| crystal | space group | system | method | remark | ¹⁷O quadrupole coupling constant [MHz] |
|---|---|---|---|---|---|
| alpha-aluminum(III) oxide | No. 167 | (Cl_O + Ge_Al) complex, charge +1, spin 1/2, about C1 symmetry, nucleus: O with 3 Al at 1.86 to 1.98 Å and 1 Ge at 1.95 Å, 1.95 Å from the atom with the most spin | DD-PBE0 on HSE06 geometries | this charge is never the stable one; the sign means little, as η is near 1 | 2.61 |